FeLa2O6Ti (P4/mmm) / SevenNet-0 (machine-learned potential) (remark: without LO-TO splitting) / highest phonon wavenumber at q = 0 (without LO–TO splitting) 640 cm⁻¹
As2Cd2Sr (P-3m1), biaxially strained by +2.4% in the (0001) plane / PET-MAD-S 1.6 (machine-learned potential) (remark: without LO-TO splitting) / highest phonon wavenumber at q = 0 (without LO–TO splitting) 158 cm⁻¹
AlGaCO (R3m) / MACE-MPA-0 (machine-learned potential) (remark: without LO-TO splitting) / highest phonon wavenumber at q = 0 (without LO–TO splitting) 659 cm⁻¹
SnGeSTe (R3m), -2.4% biaxial strain in the (0001) plane / DFT (PBEsol) (remark: without LO-TO splitting) / highest phonon wavenumber at q = 0 (without LO–TO splitting) 205 cm⁻¹